DFT results

crystal & symmetry & system & method & remark & result \\
\hline
rhombohedral CuIn₄Pd₂ & R3̄m & (101̄1) surface plane, 7.3 Å thin film & DFT (PBEsol) & - & density of electronic states g(E) within roughly 0.2 eV on either side of the Fermi level 0.443 states/eV per atom \\
tetragonal CuRhScSi₂ & I4̄m2 & (1 0 0) surface plane, 5.7 Å thin film & PET-OMAD-S (machine-learned potential) & - & specific surface energy 1.85 J/m^2 \\
rhombohedral ordered Cd₀.₄Zn₀.₆O & R3̄m & In(Cd) defect, on 1 of 8 sublattice sites & DFT (r2SCAN) & - & substitutional energy -0.15 eV \\
monoclinic Mo₃Nb₂W₂ & C2/m & (1 0 0) surface plane, 14.9 Å thin film & HSE03+SOC & - & density of electronic states g(E) within roughly 0.2 eV on either side of the Fermi level 0.559 states/eV per atom \\
Zr2Pd2Cu2GaAl & P-4m2 & neutral Cu vacancy, 32-atom cell, from the pure elements & optPBE-vdW & doubtful: it includes the strain energy of another functional's geometry & formation energy E_f 0.36 eV \\
Nb5WMn4 & P4/mmm & (101) surface, 12.0 Å film & DFT (r2SCAN) & - & magnetic moment per atom 0.35 μ_B/atom \\
rhombohedral N₃Ta₂V & R32 & - & DFT (r2SCAN) & - & speed of sound (shear waves, polycrystal) 4.480 km s⁻¹; Debye temperature (elastic) 682.5 K \\
tetragonal Nb₄RuV & P4/mmm & Pd(Ru) defect, on 1 of 4 sublattice sites & SOGGA & - & substitutional energy 0.58 eV \\
TiMnTe4 & P-3m1 & - & r²SCAN+rVV10 & - & a-axis lattice constant 3.830 Å; unit-cell parameter c 12.80 Å \\
cubic AuBiNi & F4̄3m & - & TPSS & - & density of electronic states g(E) within roughly 0.4 eV on either side of the Fermi level 0.499 states/eV per atom \\
monoclinic CaLa₃O₁₂Ti₄ & Pm & S(O) defect (site 7 of 8), on 1 of 24 sublattice sites & hybrid DFT (HSE06) & doubtful: the cells may differ in a second way, such as a distortion that only some of them made, so their differences needn't come from the stated change & density of electronic states g(E) within roughly 0.4 eV on either side of the Fermi level 0.265 states/eV per atom \\
hexagonal CrHf₆Pb₂ & P6̄2m & - & PBEsol+DMFT & - & largest lasting magnetic moment of any d shell in the paramagnetic regime 0.172 μB; largest instantaneous d-shell magnetic moment 1.979 μB; QP mass enhancement 1.040 \\
rhombohedral Cu₅Mo & R3̄c & - & HISS & - & density of electronic states g(E) within roughly 0.4 eV on either side of the Fermi level 0.452 states/eV per atom \\
trigonal CaGePt & P31m & Ptᵢ⁰ defect, 27-atom supercell, referenced to the pure elements & hybrid DFT (HSE06) & doubtful: it includes the strain energy of another functional's geometry & formation energy E_f 0.54 eV \\
tetragonal Cl₂F₂Fr₂Hg & I4/mmm & (1 0 0) surface plane, 9.9 Å thin film & DFT (PBEsol) & - & specific surface energy 0.18 J/m^2 \\
orthorhombic AsCaMgSbSr & Cmc2₁ & - & DFT (r2SCAN) & - & volume per atom 29.6 A^3/atom \\